DFT results

CuBiSb2 (P4/nmm, tetragonal) was studied in r2SCAN+rVV10, where its mean atomic volume equals 26 Å³ per atom. Within r2SCAN+U, LiV2O3 (C2/m, monoclinic) is found to have a mean atomic volume of 9 Å³ per atom.